formula  system  theory  remark  energy of Ti segregation from the film's central layers (negative if exothermic) [eV per Ti]
unsupported (001) nanosheet comprising 6 cationic layers of antipolar Pbca-ZrO2  Miller indices on a 10.1 × 5.3 × 5.1 Å lattice, bare, 1 Ti dopant(s) on Zr sites per 53 Å², dopants in the first cation plane  one-shot HSE06 on r2SCAN+rVV10 orbitals and geometries  the same calculation in r2SCAN+rVV10 missed its lab check  -1.035